When the reaction [C5H9O2]* + MoO2Cl2 → Cl* + [C5H9O2]MoO2Cl* at a full inhibitor layer of pivalic acid (bound by tBuCOOH + OH* → C5H9O2* + H2O; 3.6 per nm²) on amorphous Al2O3 with 7.2 OH per nm² (1.11 nm² cell, gas at 10 Pa) is calculated with transition-state theory on rev-vdW-DF2//r2SCAN+rVV10 (remark: not checked against measurements; a higher saddle may lie on the way; an unconfirmed saddle; one patch of a glass that a learned potential made; the product can fall back, so it assumes a further step that takes 1 s; the slab has a lower form; with estimated vibrations), the log10 of the net rate per site in s⁻¹, ignoring competing reactions (250 °C) is -23.1, the log10 of the net rate per site in s⁻¹, ignoring competing reactions (400 °C) is -21.0 and the log10 of the net rate per site in s⁻¹, ignoring competing reactions (550 °C) is -19.6.
We ran transition-state theory on optB88-vdW//r2SCAN+rVV10 on the reaction O-[C5H13O2Si]* + MoO2Cl2 → O-MoOCl2(O[C5H13O2Si])* at a full inhibitor layer of trimethoxy(propyl)silane (bound by Si(nPr)(OMe)3 + H* → SiC5H13O2* + CH4O; 2.8 per nm²), less one molecule per cell, on amorphous SiO2 with 4.1 OH per nm² (1.45 nm² cell, gas at 10 Pa) (remark: not checked against measurements; from a constrained structure, not a true saddle; one patch of a glass that a learned potential made; the product can fall back, so it assumes a further step that takes 1 s; the slab has a lower form; the true top may be higher; with estimated vibrations) and found that its log10 of the net rate per site in s⁻¹, ignoring competing reactions (250 °C) is -10.5, its log10 of the net rate per site in s⁻¹, ignoring competing reactions (400 °C) is -11.2 and its log10 of the net rate per site in s⁻¹, ignoring competing reactions (550 °C) is -11.6.
We ran transition-state theory on r2SCAN+rVV10 on the reaction [C2H5S]* + HfCp(NMe2)3 → NMe2* + [C2H5S]Hf(C5H5)(NMe2)2 (HfCp(NMe2)3 = (cyclopentadienyl)tris(dimethylamido)hafnium) at a full inhibitor layer of ethanethiol (bound by EtSH → C2H5S* + ½ H2; 6.3 per nm²), less one molecule per cell, on bare Ru(0001) (1.57 nm² cell, gas at 10 Pa) (remark: not checked against measurements; from a constrained structure, not a true saddle; the final products' energy is unknown; with estimated vibrations) and found that its log10 of the net rate per site in s⁻¹, ignoring competing reactions (150 °C) is -48.6, its log10 of the net rate per site in s⁻¹, ignoring competing reactions (250 °C) is -40.6 and its log10 of the net rate per site in s⁻¹, ignoring competing reactions (350 °C) is -35.2.
When the reaction [C6H13S]* + Mo(CO)6 → [C6H13S]Mo(CO)5* + CO at a full inhibitor layer of hexanethiol (bound by HexSH → C6H13S* + ½ H2; 6.1 per nm²) on bare tungsten(110) (at a gas pressure of 10 Pa, in a 1.48 nm² simulation cell) is calculated with transition-state theory on rev-vdW-DF2//r2SCAN+rVV10 (remark: not checked against measurements; a higher saddle may lie on the way; from a constrained structure, not a true saddle; other bonds change too; the separated products may be too high; the top may be a constrained point on the way into the layer; with estimated vibrations), the log10 of the net rate per site in s⁻¹, ignoring competing reactions (150 °C) is -33.9, the log10 of the net rate per site in s⁻¹, ignoring competing reactions (250 °C) is -27.9 and the log10 of the net rate per site in s⁻¹, ignoring competing reactions (350 °C) is -23.8.
When the reaction Ru(dmbd)(CO)2* + H2 → Ru(dmbd)(CO)(H2)* + CO (with the co-reactant's H-H bond parted) on amorphous Si3N4 with 4.3 NH2 and 4.3 NH per nm², carrying the product of Ru(dmbd)(CO)3 → Ru(dmbd)(CO)2* + CO (at a gas pressure of 10 Pa, in a 1.16 nm² simulation cell) is calculated with transition-state theory on rev-vdW-DF2//r2SCAN+rVV10 (remark: not checked against measurements; its edge-sharing tetrahedra may be unusually reactive; one patch of a glass that a learned potential made; the ligand could probably leave far faster unaided; the slab has a lower form; with estimated vibrations), the log10 of the net rate per site in s⁻¹, ignoring competing reactions (150 °C) is -22.2, the log10 of the net rate per site in s⁻¹, ignoring competing reactions (250 °C) is -17.5, the log10 of the net rate per site in s⁻¹, ignoring competing reactions (350 °C) is -14.3 and the log10 of the net rate per site in s⁻¹, ignoring competing reactions (450 °C) is -11.9.
When the reaction [C2H3O2]* + HfCl4 → Cl* + [C2H3O2]HfCl3* at a full inhibitor layer of acetic acid (bound by AcOH + OH* → C2H3O2* + H2O; 6.7 per nm²), less one molecule per cell, on amorphous HfO2 surface bearing 6.7 OH groups per nm² (at a gas pressure of 10 Pa, in a 1.19 nm² simulation cell) is calculated with transition-state theory on rev-vdW-DF2//r2SCAN+rVV10 (remark: not checked against measurements; an unconfirmed saddle; in the adsorbed product the ligand only bridges to the surface; one patch of a glass that a learned potential made; the product can fall back, so it assumes a further step that takes 1 s; with estimated vibrations), the log10 of the net rate per site in s⁻¹, ignoring competing reactions (150 °C) is -3.6, the log10 of the net rate per site in s⁻¹, ignoring competing reactions (250 °C) is -3.4 and the log10 of the net rate per site in s⁻¹, ignoring competing reactions (350 °C) is -5.0.